Relaxed structures from a DFT study of C on Si's site at the threading edge (a-type) dislocation in SiC (P63mc)

They can include metastable forms and reference structures, such as a clean host or a free molecule. Learned potentials proposed many of the starting structures, and made any amorphous part.

The defect in the dipole's cell (C241Si239, charge +2), relaxed in r2SCAN:
480
Lattice="13.9724 -16.1839 0.0157 16.7774 16.1839 -0.0009 0 0 10.0766" pbc="T T T"
Si 19.753 -5.744 0.012
Si 3.009 -3.262 0.005
Si 9.971 -0.533 0.004
Si 26.488 -0.404 0.015
Si 29.583 -0.441 0.014
Si 19.219 -0.263 0.034
Si 7.641 2.069 0.015
Si 9.006 4.905 0.003
Si 21.187 5.198 0.009
Si 16.807 13.048 0.001
Si 13.738 13.081 -0.001
Si 4.82 -0.754 0.059
C 5.97 -3.463 1.842
C 7.39 -1.003 1.789
C 22.582 2.466 1.819
C 19.727 2.582 1.836
C 14.814 -13.957 1.902
C 10.419 -11.253 1.889
C 13.484 -11.272 1.899
C 16.61 -11.296 1.909
C 8.992 -8.601 1.881
C 12.036 -8.611 1.891
C 15.112 -8.584 1.901
C 18.234 -8.567 1.909
C 21.331 -8.543 1.912
C 7.484 -6.014 1.871
C 10.513 -5.982 1.882
C 13.535 -5.906 1.895
C 16.624 -5.845 1.901
C 19.762 -5.726 1.913
C 22.89 -5.744 1.908
C 8.939 -3.413 1.869
C 3.037 -3.239 1.888
C 11.869 -3.229 1.896
C 14.903 -3.168 1.898
C 18.032 -3.059 1.903
C 24.597 -3.061 1.91
C 21.366 -2.916 1.895
C 4.727 -0.62 1.931
C 1.845 -0.482 1.876
C 10.066 -0.542 1.896
C 13.003 -0.46 1.89
C 16.02 -0.394 1.896
C 26.499 -0.411 1.909
C 29.579 -0.442 1.902
C 23.365 -0.288 1.867
C 19.018 -0.149 1.877
C 7.478 1.956 1.904
C 4.03 2.145 1.893
C 10.788 2.211 1.894
C 13.894 2.297 1.884
C 25.478 2.306 1.883
C 28.495 2.251 1.895
C 16.867 2.393 1.861
C 5.813 4.799 1.897
C 8.964 4.857 1.904
C 12.103 4.974 1.894
C 15.162 5.039 1.881
C 24.185 5.019 1.88
C 18.156 5.112 1.869
C 21.181 5.13 1.882
C 22.721 7.646 1.876
C 10.462 7.669 1.895
C 13.561 7.703 1.888
C 16.613 7.724 1.881
C 19.653 7.695 1.877
C 21.205 10.224 1.871
C 18.182 10.342 1.883
C 12.047 10.396 1.891
C 15.136 10.384 1.887
C 16.818 13.038 1.888
C 13.755 13.067 1.891
Si 13.187 -14.857 2.532
Si 11.909 -12.161 2.527
Si 15 -12.175 2.529
Si 10.496 -9.495 2.524
Si 13.561 -9.494 2.528
Si 16.662 -9.482 2.529
Si 19.789 -9.51 2.53
Si 9.002 -6.868 2.521
Si 5.947 -6.823 2.52
Si 12.038 -6.848 2.524
Si 15.097 -6.785 2.527
Si 18.216 -6.714 2.529
Si 21.324 -6.678 2.533
Si 7.464 -4.304 2.512
Si 4.451 -4.244 2.512
Si 10.454 -4.243 2.519
Si 13.428 -4.123 2.525
Si 16.52 -4.039 2.526
Si 26.127 -3.995 2.537
Si 19.719 -3.852 2.538
Si 22.959 -3.915 2.538
Si 5.98 -1.766 2.517
Si 8.83 -1.696 2.522
Si 3.211 -1.474 2.538
Si 11.611 -1.443 2.526
Si 14.594 -1.381 2.516
Si 17.708 -1.269 2.504
Si 24.859 -1.286 2.545
Si 27.981 -1.344 2.538
Si 5.506 1.094 2.511
Si 9.328 1.168 2.521
Si 2.32 1.274 2.514
Si 12.459 1.315 2.516
Si 15.488 1.387 2.508
Si 26.909 1.359 2.532
Si 18.408 1.527 2.483
Si 23.921 1.453 2.521
Si 4.177 3.949 2.51
Si 7.405 3.861 2.512
Si 10.597 4.015 2.514
Si 13.687 4.091 2.514
Si 25.643 4.072 2.524
Si 16.702 4.162 2.507
Si 22.652 4.211 2.523
Si 19.674 4.292 2.516
Si 8.921 6.715 2.519
Si 12.034 6.781 2.519
Si 15.101 6.816 2.517
Si 18.128 6.847 2.517
Si 21.18 6.846 2.523
Si 24.227 6.757 2.523
Si 19.666 9.42 2.519
Si 10.474 9.5 2.519
Si 13.583 9.492 2.519
Si 16.64 9.48 2.52
Si 18.272 12.093 2.522
Si 15.252 12.154 2.521
Si 17.057 14.809 2.519
Si 21.76 -1.162 2.582
Si 21.119 1.784 2.616
C 5.975 -1.835 4.324
C 13.242 -14.863 4.43
C 11.933 -12.169 4.422
C 15.025 -12.182 4.427
C 10.503 -9.503 4.415
C 13.571 -9.5 4.423
C 16.671 -9.489 4.431
C 19.791 -9.524 4.438
C 9.002 -6.878 4.404
C 12.034 -6.855 4.415
C 5.943 -6.832 4.399
C 15.094 -6.791 4.426
C 18.218 -6.719 4.436
C 21.326 -6.687 4.44
C 4.447 -4.269 4.382
C 7.461 -4.326 4.386
C 10.436 -4.252 4.4
C 13.404 -4.136 4.419
C 16.502 -4.044 4.431
C 26.141 -3.995 4.44
C 22.959 -3.921 4.449
C 19.727 -3.837 4.445
C 8.785 -1.715 4.394
C 3.248 -1.506 4.411
C 11.553 -1.473 4.417
C 14.531 -1.405 4.413
C 28.033 -1.351 4.431
C 17.634 -1.309 4.4
C 21.904 -1.228 4.397
C 5.589 1.09 4.428
C 9.271 1.167 4.429
C 2.384 1.271 4.421
C 12.397 1.303 4.421
C 26.961 1.349 4.423
C 15.424 1.375 4.412
C 23.974 1.433 4.401
C 18.325 1.554 4.395
C 21.141 1.61 4.377
C 4.195 3.937 4.418
C 7.405 3.855 4.42
C 10.581 4.003 4.418
C 13.665 4.075 4.415
C 25.659 4.06 4.415
C 16.681 4.153 4.406
C 22.66 4.175 4.418
C 19.667 4.253 4.394
C 8.921 6.703 4.422
C 24.228 6.746 4.407
C 12.029 6.77 4.418
C 15.095 6.806 4.412
C 18.125 6.831 4.402
C 21.177 6.828 4.399
C 19.664 9.406 4.397
C 10.476 9.492 4.424
C 13.587 9.487 4.417
C 16.646 9.47 4.407
C 15.275 12.146 4.413
C 18.289 12.079 4.402
C 17.108 14.797 4.415
C 24.911 -1.276 4.451
Si 10.435 -11.262 5.046
Si 13.5 -11.28 5.047
Si 16.619 -11.304 5.046
Si 8.994 -8.613 5.042
Si 12.039 -8.619 5.044
Si 15.114 -8.593 5.046
Si 18.232 -8.576 5.049
Si 7.48 -6.036 5.038
Si 10.504 -5.995 5.042
Si 13.525 -5.92 5.045
Si 16.613 -5.856 5.048
Si 19.76 -5.745 5.05
Si 5.958 -3.517 5.036
Si 8.917 -3.445 5.043
Si 3.049 -3.269 5.034
Si 11.839 -3.252 5.044
Si 14.867 -3.183 5.045
Si 4.801 -0.673 5.01
Si 12.923 -0.472 5.049
Si 15.896 -0.38 5.047
Si 7.488 2.017 5.049
Si 4.065 2.135 5.042
Si 10.761 2.208 5.046
Si 13.848 2.288 5.043
Si 25.516 2.295 5.049
Si 19.743 2.522 5.04
Si 5.809 4.805 5.036
Si 8.97 4.86 5.031
Si 12.094 4.966 5.036
Si 15.147 5.033 5.037
Si 24.192 5.006 5.044
Si 18.154 5.096 5.039
Si 21.178 5.103 5.03
Si 22.716 7.631 5.04
Si 10.467 7.663 5.036
Si 13.561 7.699 5.038
Si 16.614 7.714 5.037
Si 19.651 7.681 5.036
Si 21.198 10.204 5.037
Si 18.188 10.328 5.036
Si 12.059 10.395 5.04
Si 15.148 10.377 5.039
Si 16.846 13.028 5.038
Si 13.788 13.064 5.04
Si 14.852 -13.964 5.053
Si 21.331 -8.554 5.052
Si 22.899 -5.761 5.056
Si 18.008 -3.078 5.053
Si 24.625 -3.054 5.06
Si 21.391 -2.942 5.078
Si 7.309 -1.075 5.127
Si 9.989 -0.567 5.063
Si 1.907 -0.495 5.058
Si 26.569 -0.412 5.053
Si 29.639 -0.449 5.056
Si 23.442 -0.272 5.078
Si 18.702 -0.07 5.121
Si 28.536 2.243 5.052
Si 16.808 2.406 5.05
Si 22.595 2.42 5.074
C 14.849 -13.964 6.946
C 13.493 -11.271 6.936
C 16.617 -11.304 6.941
C 10.429 -11.249 6.931
C 8.994 -8.594 6.922
C 12.037 -8.6 6.93
C 15.113 -8.585 6.939
C 18.233 -8.578 6.947
C 7.485 -6.001 6.911
C 10.499 -5.957 6.922
C 13.526 -5.898 6.934
C 16.618 -5.848 6.944
C 19.753 -5.744 6.949
C 5.952 -3.499 6.894
C 8.887 -3.361 6.904
C 3.042 -3.27 6.904
C 11.828 -3.224 6.927
C 14.877 -3.163 6.935
C 18.017 -3.066 6.945
C 5.143 -0.777 6.876
C 6.786 -0.81 6.89
C 9.828 -0.556 6.935
C 2.028 -0.503 6.941
C 12.902 -0.468 6.934
C 15.97 -0.408 6.925
C 26.539 -0.408 6.94
C 29.654 -0.447 6.944
C 19.1 -0.302 6.883
C 4.088 2.123 6.938
C 7.586 2.084 6.939
C 10.806 2.226 6.94
C 28.526 2.248 6.939
C 13.893 2.294 6.933
C 25.508 2.306 6.931
C 16.888 2.367 6.928
C 19.784 2.542 6.897
C 5.826 4.793 6.937
C 8.994 4.896 6.927
C 12.114 4.986 6.929
C 15.171 5.037 6.924
C 24.179 5.019 6.92
C 18.174 5.104 6.914
C 21.192 5.157 6.896
C 10.468 7.685 6.932
C 13.564 7.714 6.928
C 16.618 7.726 6.92
C 19.651 7.706 6.911
C 22.721 7.667 6.914
C 21.195 10.225 6.909
C 18.183 10.342 6.915
C 12.039 10.421 6.933
C 15.141 10.392 6.926
C 16.842 13.039 6.922
C 13.763 13.078 6.929
C 21.333 -8.55 6.95
C 22.876 -5.727 6.954
C 24.559 -3.001 6.953
C 21.296 -2.875 6.968
C 23.328 -0.149 6.996
C 22.595 2.379 6.976
Si 7.354 -2.571 7.547
Si 4.582 -2.486 7.543
Si 20.341 0.896 7.525
Si 16.499 -13.103 7.574
Si 13.339 -13.047 7.571
Si 11.98 -10.37 7.566
Si 15.071 -10.386 7.568
Si 18.221 -10.432 7.571
Si 8.947 -10.333 7.564
Si 7.486 -7.718 7.56
Si 10.517 -7.716 7.563
Si 13.564 -7.691 7.565
Si 16.66 -7.672 7.568
Si 19.775 -7.615 7.57
Si 22.876 -7.585 7.574
Si 5.957 -5.185 7.556
Si 8.969 -5.11 7.561
Si 11.972 -5.012 7.562
Si 15.029 -4.967 7.565
Si 18.138 -4.889 7.567
Si 21.309 -4.778 7.575
Si 24.47 -4.83 7.572
Si 10.261 -2.338 7.56
Si 13.273 -2.262 7.562
Si 16.351 -2.204 7.563
Si 26.234 -2.175 7.571
Si 19.54 -2.086 7.552
Si 23.014 -2.008 7.577
Si 3.748 0.347 7.566
Si 8.116 0.337 7.568
Si 0.543 0.449 7.562
Si 11.257 0.45 7.569
Si 14.324 0.518 7.569
Si 28.176 0.483 7.573
Si 17.348 0.621 7.579
Si 25.087 0.563 7.572
C 22.292 0.921 7.559
Si 5.828 2.927 7.573
Si 9.129 3.09 7.562
Si 12.29 3.196 7.563
Si 27.06 3.174 7.569
Si 15.334 3.265 7.565
Si 24.104 3.282 7.569
Si 18.287 3.373 7.555
Si 21.21 3.47 7.553
Si 7.387 5.772 7.557
Si 10.522 5.863 7.557
Si 13.617 5.926 7.558
Si 16.652 5.973 7.557
Si 19.668 5.989 7.557
Si 22.713 5.953 7.561
Si 21.188 8.512 7.557
Si 12.014 8.611 7.557
Si 15.098 8.619 7.557
Si 18.145 8.596 7.556
Si 19.727 11.166 7.555
Si 13.627 11.297 7.557
Si 16.701 11.268 7.556
Si 18.418 13.907 7.555
Si 15.369 13.964 7.556
C 22.093 0.888 9.227
C 8.946 -10.31 9.446
C 7.49 -7.698 9.439
C 10.521 -7.701 9.449
C 5.962 -5.152 9.429
C 8.986 -5.09 9.441
C 4.529 -2.466 9.432
C 7.412 -2.54 9.4
C 3.566 0.376 9.437
C 8.312 0.366 9.421
C 17.49 0.605 9.449
C 20.473 0.883 9.393
C 15.378 3.275 9.445
C 24.104 3.334 9.433
C 18.313 3.387 9.419
C 21.203 3.539 9.413
C 16.662 5.982 9.441
C 19.667 6.016 9.436
C 22.718 5.977 9.437
C 21.194 8.527 9.438
C 15.096 8.625 9.449
C 18.141 8.608 9.444
C 19.717 11.176 9.445
C 16.686 11.279 9.45
C 18.372 13.92 9.447
C 14.426 -15.723 9.463
C 16.472 -13.093 9.475
C 13.304 -13.037 9.464
C 11.968 -10.361 9.457
C 15.061 -10.379 9.468
C 18.223 -10.434 9.477
C 13.565 -7.679 9.461
C 16.665 -7.665 9.47
C 19.775 -7.602 9.477
C 22.875 -7.581 9.477
C 11.988 -4.991 9.457
C 15.047 -4.952 9.463
C 18.152 -4.875 9.469
C 21.311 -4.773 9.479
C 24.468 -4.845 9.473
C 10.308 -2.311 9.451
C 13.322 -2.242 9.458
C 16.399 -2.185 9.463
C 26.197 -2.182 9.472
C 19.586 -2.065 9.474
C 23.006 -2.076 9.475
C 11.365 0.469 9.452
C 14.42 0.529 9.456
C 28.112 0.488 9.467
C 25.027 0.554 9.467
C 5.834 2.877 9.472
C 9.155 3.095 9.474
C 12.329 3.208 9.459
C 27.026 3.184 9.454
C 7.387 5.771 9.465
C 10.529 5.868 9.463
C 13.63 5.932 9.452
C 12.015 8.611 9.456
C 13.612 11.299 9.454
C 15.326 13.97 9.452
Si 23.341 -0.276 10.032
Si 22.576 2.539 10.017
Si 19.835 2.558 10.043
Si 14.795 -13.958 10.088
Si 13.473 -11.263 10.086
Si 16.598 -11.295 10.089
Si 10.412 -11.239 10.082
Si 8.994 -8.575 10.079
Si 12.032 -8.593 10.082
Si 15.108 -8.578 10.085
Si 18.231 -8.572 10.087
Si 21.332 -8.542 10.089
Si 7.486 -5.981 10.075
Si 10.51 -5.95 10.077
Si 13.536 -5.889 10.082
Si 16.627 -5.839 10.082
Si 22.881 -5.733 10.085
Si 5.955 -3.439 10.053
Si 8.92 -3.351 10.069
Si 11.867 -3.206 10.083
Si 14.911 -3.151 10.081
Si 18.048 -3.053 10.079
Si 24.563 -3.04 10.085
Si 21.316 -2.91 10.069
Si 7.122 -0.833 10.076
Si 1.897 -0.493 10.067
Si 12.989 -0.452 10.08
Si 16.055 -0.391 10.081
Si 4.024 2.124 10.074
Si 10.862 2.238 10.078
Si 13.949 2.309 10.075
Si 25.46 2.316 10.083
Si 28.477 2.255 10.086
Si 16.948 2.381 10.062
Si 5.825 4.794 10.073
Si 12.133 4.998 10.077
Si 15.191 5.05 10.073
Si 18.19 5.121 10.069
Si 24.185 5.056 10.078
Si 10.474 7.69 10.075
Si 13.57 7.719 10.074
Si 16.621 7.735 10.074
Si 19.652 7.728 10.077
Si 22.726 7.683 10.077
Si 21.2 10.246 10.074
Si 18.172 10.35 10.077
Si 12.041 10.413 10.073
Si 15.133 10.397 10.075

The defect in the dipole's cell (C241Si239, charge +2, net moment 2 μB), relaxed in r2SCAN:
480
Lattice="13.9724 -16.1839 0.0157 16.7774 16.1839 -0.0009 0 0 10.0766" pbc="T T T"
Si 19.752 -5.743 0.012
Si 3.008 -3.262 0.005
Si 11.866 -3.206 0.007
Si 9.97 -0.532 0.005
Si 26.487 -0.404 0.015
Si 29.582 -0.441 0.014
Si 19.218 -0.263 0.034
Si 7.64 2.07 0.015
Si 9.005 4.905 0.003
Si 21.186 5.198 0.009
Si 16.806 13.048 0.001
Si 13.737 13.081 -0.001
Si 4.819 -0.754 0.06
C 5.969 -3.463 1.842
C 7.389 -1.003 1.789
C 22.581 2.466 1.819
C 19.726 2.582 1.836
C 14.813 -13.957 1.902
C 10.418 -11.253 1.889
C 13.483 -11.272 1.899
C 16.609 -11.295 1.909
C 8.991 -8.601 1.882
C 12.035 -8.611 1.891
C 15.111 -8.584 1.902
C 18.233 -8.567 1.909
C 21.33 -8.543 1.912
C 7.483 -6.014 1.872
C 10.512 -5.982 1.882
C 13.534 -5.906 1.895
C 16.623 -5.845 1.901
C 19.761 -5.726 1.913
C 22.889 -5.744 1.908
C 8.938 -3.413 1.87
C 3.036 -3.238 1.888
C 11.868 -3.229 1.896
C 14.902 -3.168 1.898
C 18.031 -3.059 1.903
C 24.596 -3.061 1.91
C 21.365 -2.915 1.895
C 4.726 -0.62 1.931
C 1.844 -0.482 1.876
C 10.065 -0.542 1.896
C 13.002 -0.46 1.89
C 16.019 -0.394 1.896
C 26.498 -0.411 1.909
C 29.578 -0.442 1.902
C 23.364 -0.288 1.867
C 19.017 -0.149 1.877
C 7.477 1.956 1.904
C 4.029 2.144 1.893
C 10.787 2.211 1.894
C 13.893 2.297 1.884
C 25.477 2.306 1.883
C 28.494 2.251 1.895
C 16.866 2.393 1.861
C 5.812 4.799 1.898
C 8.963 4.857 1.904
C 12.102 4.974 1.894
C 15.161 5.039 1.881
C 24.184 5.019 1.88
C 18.155 5.112 1.869
C 21.18 5.13 1.882
C 22.72 7.646 1.876
C 10.461 7.669 1.895
C 13.56 7.703 1.888
C 16.612 7.724 1.881
C 19.652 7.695 1.877
C 21.204 10.224 1.871
C 18.181 10.342 1.883
C 12.046 10.396 1.891
C 15.135 10.384 1.887
C 16.817 13.038 1.888
C 13.754 13.067 1.891
Si 13.186 -14.857 2.532
Si 11.908 -12.161 2.527
Si 14.999 -12.175 2.529
Si 10.495 -9.495 2.524
Si 13.56 -9.494 2.528
Si 16.661 -9.482 2.529
Si 19.788 -9.51 2.53
Si 9.001 -6.868 2.521
Si 5.946 -6.823 2.52
Si 12.037 -6.848 2.524
Si 15.096 -6.785 2.527
Si 18.215 -6.714 2.53
Si 21.323 -6.677 2.533
Si 7.463 -4.304 2.512
Si 4.45 -4.244 2.513
Si 10.453 -4.243 2.519
Si 13.427 -4.123 2.525
Si 16.519 -4.039 2.526
Si 26.126 -3.995 2.537
Si 19.718 -3.852 2.538
Si 22.958 -3.916 2.538
Si 5.979 -1.766 2.517
Si 8.829 -1.696 2.522
Si 3.21 -1.474 2.538
Si 11.61 -1.443 2.526
Si 14.593 -1.381 2.516
Si 17.707 -1.269 2.504
Si 24.858 -1.286 2.544
Si 27.98 -1.344 2.538
Si 5.505 1.094 2.511
Si 9.327 1.168 2.521
Si 2.319 1.274 2.514
Si 12.458 1.315 2.516
Si 15.487 1.387 2.508
Si 26.908 1.359 2.532
Si 18.407 1.527 2.483
Si 23.92 1.453 2.521
Si 4.176 3.949 2.51
Si 7.404 3.861 2.512
Si 10.596 4.015 2.514
Si 13.686 4.091 2.514
Si 25.642 4.072 2.524
Si 16.701 4.162 2.507
Si 22.651 4.211 2.523
Si 19.673 4.292 2.516
Si 8.92 6.715 2.519
Si 12.033 6.781 2.519
Si 15.1 6.816 2.517
Si 18.127 6.847 2.517
Si 21.179 6.846 2.523
Si 24.226 6.757 2.523
Si 19.665 9.42 2.519
Si 10.473 9.5 2.519
Si 13.582 9.492 2.519
Si 16.639 9.48 2.52
Si 18.271 12.094 2.522
Si 15.251 12.154 2.521
Si 17.056 14.809 2.519
Si 21.759 -1.162 2.582
Si 21.118 1.784 2.616
C 5.974 -1.835 4.324
C 13.241 -14.863 4.43
C 11.932 -12.169 4.422
C 15.024 -12.182 4.427
C 10.502 -9.503 4.415
C 13.57 -9.5 4.423
C 16.67 -9.489 4.431
C 19.79 -9.524 4.438
C 9.001 -6.878 4.404
C 12.033 -6.855 4.415
C 5.942 -6.832 4.4
C 15.093 -6.791 4.426
C 18.217 -6.719 4.436
C 21.325 -6.687 4.44
C 4.446 -4.269 4.382
C 7.46 -4.326 4.386
C 10.435 -4.252 4.4
C 13.403 -4.136 4.419
C 16.501 -4.044 4.431
C 26.14 -3.995 4.44
C 22.958 -3.921 4.449
C 19.726 -3.837 4.445
C 8.784 -1.715 4.394
C 3.247 -1.506 4.411
C 11.552 -1.473 4.417
C 14.53 -1.405 4.413
C 28.032 -1.351 4.431
C 17.633 -1.309 4.4
C 21.903 -1.228 4.397
C 5.588 1.09 4.428
C 9.27 1.167 4.429
C 2.383 1.271 4.421
C 12.396 1.303 4.421
C 26.96 1.349 4.423
C 15.423 1.375 4.412
C 23.973 1.433 4.401
C 18.324 1.554 4.395
C 21.14 1.61 4.377
C 4.194 3.937 4.418
C 7.404 3.855 4.42
C 10.58 4.003 4.418
C 13.664 4.075 4.415
C 25.658 4.061 4.415
C 16.68 4.153 4.406
C 22.659 4.175 4.418
C 19.667 4.253 4.394
C 8.92 6.703 4.422
C 24.227 6.746 4.408
C 12.028 6.77 4.418
C 15.094 6.806 4.412
C 18.124 6.831 4.402
C 21.176 6.828 4.399
C 19.663 9.406 4.397
C 10.475 9.492 4.424
C 13.586 9.487 4.417
C 16.645 9.47 4.407
C 15.274 12.146 4.413
C 18.288 12.079 4.402
C 17.108 14.797 4.415
C 24.91 -1.276 4.451
Si 10.434 -11.262 5.046
Si 13.499 -11.28 5.047
Si 16.618 -11.304 5.046
Si 8.993 -8.613 5.042
Si 12.038 -8.619 5.045
Si 15.113 -8.593 5.046
Si 18.231 -8.576 5.049
Si 7.479 -6.036 5.038
Si 10.503 -5.995 5.042
Si 13.524 -5.92 5.045
Si 16.612 -5.856 5.048
Si 19.759 -5.745 5.05
Si 5.957 -3.517 5.036
Si 8.916 -3.445 5.043
Si 3.048 -3.269 5.034
Si 11.838 -3.252 5.044
Si 14.866 -3.183 5.045
Si 4.8 -0.673 5.01
Si 12.922 -0.472 5.049
Si 15.895 -0.38 5.047
Si 7.487 2.017 5.049
Si 4.064 2.135 5.042
Si 10.76 2.208 5.046
Si 13.847 2.288 5.043
Si 25.515 2.295 5.049
Si 19.742 2.522 5.04
Si 5.808 4.805 5.036
Si 8.969 4.86 5.031
Si 12.093 4.966 5.036
Si 15.146 5.033 5.037
Si 24.191 5.006 5.044
Si 18.153 5.096 5.039
Si 21.177 5.103 5.03
Si 22.715 7.631 5.04
Si 10.466 7.663 5.036
Si 13.56 7.699 5.038
Si 16.613 7.714 5.037
Si 19.65 7.681 5.037
Si 21.197 10.204 5.037
Si 18.187 10.328 5.036
Si 12.058 10.395 5.04
Si 15.147 10.377 5.039
Si 16.845 13.028 5.038
Si 13.787 13.064 5.04
Si 14.851 -13.964 5.053
Si 21.33 -8.554 5.052
Si 22.898 -5.761 5.056
Si 18.007 -3.078 5.053
Si 24.624 -3.054 5.06
Si 21.39 -2.942 5.078
Si 7.308 -1.075 5.127
Si 9.988 -0.567 5.063
Si 1.906 -0.495 5.058
Si 26.568 -0.412 5.053
Si 29.638 -0.449 5.056
Si 23.441 -0.272 5.078
Si 18.701 -0.07 5.121
Si 28.535 2.243 5.052
Si 16.807 2.406 5.05
Si 22.594 2.42 5.074
C 14.848 -13.964 6.946
C 13.492 -11.271 6.936
C 16.616 -11.304 6.941
C 10.428 -11.249 6.931
C 8.993 -8.594 6.922
C 12.036 -8.6 6.93
C 15.112 -8.585 6.939
C 18.232 -8.578 6.947
C 7.484 -6.001 6.911
C 10.498 -5.957 6.922
C 13.525 -5.898 6.934
C 16.617 -5.848 6.944
C 19.752 -5.744 6.949
C 5.951 -3.499 6.894
C 8.886 -3.361 6.904
C 3.041 -3.27 6.904
C 11.827 -3.224 6.927
C 14.876 -3.163 6.935
C 18.016 -3.066 6.945
C 5.142 -0.777 6.876
C 6.785 -0.81 6.891
C 9.827 -0.555 6.935
C 2.027 -0.503 6.941
C 12.901 -0.468 6.934
C 15.969 -0.408 6.925
C 26.538 -0.408 6.94
C 29.653 -0.447 6.944
C 19.099 -0.302 6.883
C 4.087 2.123 6.938
C 7.585 2.084 6.939
C 10.805 2.226 6.94
C 28.525 2.248 6.939
C 13.892 2.294 6.933
C 25.507 2.306 6.931
C 16.887 2.367 6.928
C 19.783 2.542 6.897
C 5.825 4.793 6.937
C 8.993 4.896 6.927
C 12.113 4.986 6.929
C 15.17 5.037 6.924
C 24.178 5.019 6.92
C 18.173 5.104 6.914
C 21.191 5.157 6.896
C 10.467 7.685 6.932
C 13.563 7.714 6.928
C 16.617 7.726 6.92
C 19.65 7.706 6.911
C 22.72 7.667 6.914
C 21.194 10.225 6.91
C 18.182 10.342 6.916
C 12.038 10.421 6.933
C 15.14 10.392 6.926
C 16.841 13.039 6.922
C 13.762 13.078 6.929
C 21.332 -8.55 6.95
C 22.875 -5.727 6.954
C 24.558 -3.001 6.952
C 21.295 -2.875 6.968
C 23.327 -0.149 6.996
C 22.594 2.379 6.976
Si 7.353 -2.571 7.547
Si 4.581 -2.486 7.543
Si 20.34 0.897 7.525
Si 16.498 -13.103 7.574
Si 13.338 -13.047 7.571
Si 11.979 -10.37 7.566
Si 15.07 -10.386 7.568
Si 18.22 -10.431 7.571
Si 8.946 -10.333 7.564
Si 7.485 -7.718 7.56
Si 10.516 -7.716 7.563
Si 13.563 -7.691 7.565
Si 16.659 -7.672 7.568
Si 19.774 -7.615 7.57
Si 22.875 -7.585 7.574
Si 5.956 -5.185 7.556
Si 8.968 -5.11 7.561
Si 11.971 -5.012 7.562
Si 15.028 -4.967 7.565
Si 18.137 -4.889 7.567
Si 21.308 -4.778 7.575
Si 24.469 -4.831 7.572
Si 10.26 -2.338 7.56
Si 13.272 -2.262 7.562
Si 16.35 -2.204 7.563
Si 26.233 -2.175 7.571
Si 19.539 -2.086 7.552
Si 23.013 -2.008 7.577
Si 3.747 0.347 7.566
Si 8.115 0.337 7.568
Si 0.542 0.449 7.562
Si 11.256 0.45 7.569
Si 14.323 0.518 7.569
Si 28.175 0.483 7.573
Si 17.347 0.621 7.579
Si 25.086 0.563 7.572
C 22.291 0.921 7.559
Si 5.827 2.927 7.573
Si 9.128 3.09 7.562
Si 12.289 3.196 7.563
Si 27.059 3.174 7.569
Si 15.333 3.265 7.565
Si 24.103 3.282 7.569
Si 18.286 3.373 7.555
Si 21.209 3.47 7.553
Si 7.386 5.772 7.557
Si 10.521 5.863 7.557
Si 13.616 5.926 7.558
Si 16.651 5.973 7.557
Si 19.667 5.989 7.557
Si 22.712 5.953 7.561
Si 21.188 8.512 7.557
Si 12.013 8.611 7.557
Si 15.097 8.619 7.557
Si 18.144 8.596 7.556
Si 19.726 11.166 7.555
Si 13.626 11.297 7.557
Si 16.7 11.268 7.556
Si 18.417 13.907 7.556
Si 15.368 13.964 7.556
C 22.092 0.888 9.227
C 8.945 -10.31 9.446
C 7.489 -7.698 9.439
C 10.52 -7.701 9.449
C 5.961 -5.151 9.429
C 8.985 -5.09 9.441
C 4.528 -2.466 9.432
C 7.411 -2.54 9.4
C 3.565 0.376 9.437
C 8.31 0.366 9.421
C 17.489 0.605 9.449
C 20.472 0.883 9.393
C 15.377 3.275 9.445
C 24.103 3.334 9.433
C 18.312 3.387 9.419
C 21.202 3.539 9.413
C 16.661 5.982 9.441
C 19.666 6.016 9.436
C 22.717 5.977 9.437
C 21.193 8.527 9.439
C 15.095 8.625 9.449
C 18.14 8.608 9.444
C 19.716 11.176 9.445
C 16.685 11.279 9.45
C 18.371 13.92 9.447
C 14.425 -15.723 9.463
C 16.471 -13.093 9.475
C 13.303 -13.037 9.464
C 11.967 -10.361 9.457
C 15.06 -10.379 9.468
C 18.222 -10.434 9.478
C 13.564 -7.679 9.461
C 16.664 -7.665 9.47
C 19.774 -7.602 9.477
C 22.874 -7.581 9.477
C 11.987 -4.991 9.457
C 15.046 -4.952 9.463
C 18.151 -4.875 9.469
C 21.31 -4.773 9.479
C 24.467 -4.845 9.473
C 10.307 -2.311 9.452
C 13.321 -2.242 9.458
C 16.398 -2.185 9.463
C 26.196 -2.182 9.472
C 19.585 -2.065 9.474
C 23.005 -2.076 9.475
C 11.364 0.47 9.452
C 14.419 0.529 9.456
C 28.111 0.488 9.467
C 25.026 0.555 9.467
C 5.833 2.877 9.472
C 9.154 3.095 9.474
C 12.328 3.208 9.459
C 27.025 3.185 9.454
C 7.386 5.771 9.465
C 10.528 5.868 9.463
C 13.629 5.932 9.452
C 12.014 8.611 9.456
C 13.611 11.299 9.454
C 15.325 13.97 9.452
Si 23.34 -0.276 10.032
Si 22.575 2.539 10.017
Si 19.834 2.558 10.043
Si 14.794 -13.958 10.088
Si 13.472 -11.263 10.086
Si 16.597 -11.295 10.089
Si 10.411 -11.239 10.082
Si 8.993 -8.575 10.079
Si 12.031 -8.593 10.082
Si 15.107 -8.578 10.085
Si 18.23 -8.572 10.087
Si 21.331 -8.542 10.089
Si 7.485 -5.981 10.075
Si 10.509 -5.95 10.078
Si 13.535 -5.889 10.082
Si 16.626 -5.839 10.082
Si 22.88 -5.732 10.085
Si 5.954 -3.439 10.053
Si 8.919 -3.351 10.069
Si 14.91 -3.151 10.081
Si 18.047 -3.053 10.078
Si 24.562 -3.04 10.085
Si 21.315 -2.91 10.069
Si 7.122 -0.833 10.076
Si 1.896 -0.493 10.067
Si 12.988 -0.452 10.08
Si 16.054 -0.39 10.081
Si 4.023 2.124 10.074
Si 10.861 2.238 10.078
Si 13.948 2.309 10.075
Si 25.459 2.316 10.082
Si 28.476 2.255 10.086
Si 16.947 2.381 10.062
Si 5.824 4.794 10.073
Si 12.132 4.998 10.077
Si 15.19 5.05 10.073
Si 18.189 5.121 10.069
Si 24.184 5.056 10.078
Si 10.473 7.69 10.075
Si 13.569 7.719 10.074
Si 16.62 7.735 10.074
Si 19.651 7.728 10.077
Si 22.725 7.683 10.077
Si 21.199 10.246 10.074
Si 18.171 10.35 10.077
Si 12.04 10.413 10.073
Si 15.132 10.397 10.075
